Computed values

At the HSE06 level, the carbon-hydrogen pair (C_O–H_i) in sapphire (aluminum oxide) (charge 0, spin 1/2, about C1 symmetry, nucleus: Al with 5 O at 1.84 to 2.03 Å, 1 C at 1.97 Å and 1 H at 2.11 Å, 1.97 Å from the atom with the most spin) (remark: the isotropic part lacks core polarization) shows a smallest-magnitude principal value of the ²⁷Al hyperfine tensor of 36.7 MHz, an intermediate-magnitude principal value of the ²⁷Al hyperfine tensor of 37.4 MHz and a principal ²⁷Al hyperfine coupling of largest magnitude of 59.0 MHz.